[r²SCAN] Hf3Zr9Mo3C13F2 [No. 1], far configuration: closest separation of the F atom pair = 5.740 Å
[PBEsol] Rb2I2Cl11F [No. 1], short dopant–dopant distance: closest separation of the F atom pair = 2.647 Å
[r²SCAN] Zr6Si2O15F [No. 8], far configuration: closest separation of the F atom pair = 4.341 Å
[PBEsol] Na2H6N4C4O5F [No. 8], short dopant–dopant distance: closest separation of the F atom pair = 2.693 Å
[r²SCAN] ordered Ga3.5Al3.5O6F [No. 2], short dopant–dopant distance: closest separation of the F atom pair = 2.413 Å